LiNiAlBr6 (R3), neutral Al vacancy, Al-rich
functional: r2SCAN meta-GGA
defect formation enthalpy ΔHf: 7.00 eV

ordered Ge₀.₅Si₀.₅S₂ (I4̄)
functional: HSE06 hybrid DFT
calculated band gap: 3.64 eV

Ga₃Au₃Zr₂Cs (P6̄m2)
functional: r2SCAN+rVV10
net magnetization: 0.00 μB/atom

(001)-oriented Pb₅InLa surface (Cm)
functional: r2SCAN meta-GGA
surface energy σ: 0.41 J m⁻²

ZnMg₂₆S₂₇ (F4̄3m)
functional: r2SCAN, without spin-orbit coupling, over all directions
electron effective mass: 0.28 m_e

MoLaS₃ (R3̄)
functional: r2SCAN meta-GGA
heat of formation: -1.36 eV atom⁻¹

(121)-oriented orthorhombic MoCaO₃ surface
functional: r2SCAN meta-GGA
work function φ: 3.36 eV

(201)-oriented CuAcSb₂ surface (P4/nmm)
functional: r2SCAN+rVV10
surface energy σ: 0.95 J m⁻²

GaZnLiAs₂ (P4̄m2)
functional: r2SCAN+rVV10
net magnetization: 0.00 μB/atom

Mo₄Cs₅AsO₁₆ (P1̄)
functional: r2SCAN meta-GGA
atomic volume: 20.5 Å3/atom

ordered Cs₀.₅Rb₀.₅Te (Pmc2₁)
functional: r2SCAN+rVV10
shear modulus: 10 GPa
Young's modulus (Y): 25 GPa

Bi₃NiLa₄S (R3m)
functional: r2SCAN+rVV10
volumetric mass density: 7.83 g/cm³
decomposition energy ΔEd (compound minus competing phases): 85 meV atom⁻¹
cohesive energy per atom: 4.95 eV atom⁻¹
total DOS at the Fermi energy: 0.29 per eV per atom

V₂NiO₆ (C2/m), element: Li
functional: r2SCAN meta-GGA
mean lithium binding energy at interstitial sites: 2.27 eV
average open-circuit voltage (OCV) for Li insertion: 2.27 V
volumetric swelling on lithium uptake: 8.3 %
number of Li atoms inserted per formula unit: 2

chalcopyrite MgGeP₂
functional: r2SCAN+rVV10
volumetric mass density: 3.01 g/cm³
decomposition energy ΔEd (compound minus competing phases): 11 meV atom⁻¹
cohesive energy per atom: 3.63 eV atom⁻¹
expt.: MgGeP2 (sphalerite, F-43m): density = 2.92 g/cm³ (298 K, X-ray)

Pd₃Y₂Ba (P4/mmm)
functional: r2SCAN meta-GGA
E_surf for the lowest-energy termination of the most easily formed face: 0.52 J m⁻²

PdSr₃O₄ (Pmm2)
functional: r2SCAN meta-GGA
bulk modulus: 100 GPa

RbCsSiTe₃ (C2/m)
functional: r2SCAN+rVV10
volumetric mass density: 4.16 g/cm³
decomposition energy ΔEd (compound minus competing phases): 6 meV atom⁻¹
cohesive energy per atom: 3.14 eV atom⁻¹

Os₃Y₂Si₅ (Pnnm)
functional: r2SCAN meta-GGA
volumetric mass density: 9.07 g/cm³
decomposition energy ΔEd (compound minus competing phases): -44 meV atom⁻¹
cohesive energy per atom: 6.39 eV atom⁻¹
total DOS at the Fermi energy: 0.15 per eV per atom

TiZr₂Pb₃O₁₂ (P2/c)
functional: r2SCAN+rVV10
bulk modulus: 146 GPa

chalcostibite CuSbS₂
functional: r2SCAN+D4
shear modulus: 31 GPa
Young's modulus (Y): 77 GPa

TaW2Co2NiB3 (Pnma), (021) surface, no spin
functional: r2SCAN meta-GGA
surface energy σ: 3.90 J m⁻²

Nb3Cu (P4/nmm), (001) surface
functional: the study of adsorption in HSE06 (starting from r2SCAN's structures)
E_ads(O) from HSE06: -1.35 eV

Sn₂W₂Ta₃ (I4/mmm)
functional: r2SCAN meta-GGA
heat of formation: 0.07 eV atom⁻¹

MgCdS2 (I-42d)
functional: r2SCAN meta-GGA
shear modulus: 19 GPa
Young's modulus (Y): 52 GPa